First-principles data

1. gas-phase silylation Ru(MeCp)2 + SiH4 → Ru(MeCp)(SiH3) + MeCpH, MeCpH: 1-methylcyclopentadiene: ωB97X-D3(BJ) bond length r(Ru–C) (reactant 1, reacting bond) 2.16 Å, Mayer bond order of the first reactant's reacting ruthenium–carbon bond 2.42, atomic charge of Ru in the first reactant from Hirshfeld population analysis 0.30 e, r(H-Si) for the reacting bond of reactant 2 1.48 Å, Mayer bond order (MBO) of the reactive H–Si bond in the second reactant 0.96
2. amorphous In-Ga-Zn oxide (In:Ga:Zn = 4:1:1), O atom (bonded to 3 In and 1 Zn; 2.49 Å from the defect) at an O vacancy holding one H (charge -1; as H on metal; the missing O was bonded to 1 In and 2 Ga; nearest metals Zn at 1.7 Å, In at 1.8 Å, In at 2.3 Å, In at 2.4 Å and Ga at 3.5 Å): HSE06 on r2SCAN geometries (remark: such values missed their lab check; a learned potential made the glass; metals trap two of the electrons, and in HSE06 such forms are almost never as stable as charge +1) ¹⁷O quadrupole coupling constant (C_Q) 1.84 MHz
3. an isolated pair of neutral K and Ba atoms, lowest electronic state found, relative to the separate atoms: scalar-relativistic CCSD(T) (remark: not checked against measurements) V(r = 2.6 Å) 2.155 eV, V(r = 2.8 Å) 1.521 eV, V(r = 3 Å) 1.114 eV, V(r = 3.25 Å) 0.727 eV, V(r = 3.5 Å) 0.352 eV, V(r = 3.75 Å) 0.109 eV
4. gas-phase dissociative ionization e⁻ + ZrCl3(SMe) → ZrCl2(SMe)⁺ + Cl + 2 e⁻: r2SCAN-D4//ωB97X-D3(BJ) (remark: not checked against measurements) thermochemical threshold at 0 K 12.19 eV